Q: What does revPBE give for trilayer nickelate Ni₃La₄O₈ (-1% biaxial strain in the (001) plane)?
A: The spin polarization near the Fermi level is -37.68 % and the maximum site-projected spin moment is 0.521 μ_B.

Q: What does PBEsol give for NiCoFe₂ (R3̄m, no. 166) (remark: doubtful)?
A: The spin polarization near the Fermi level is -45.37 %.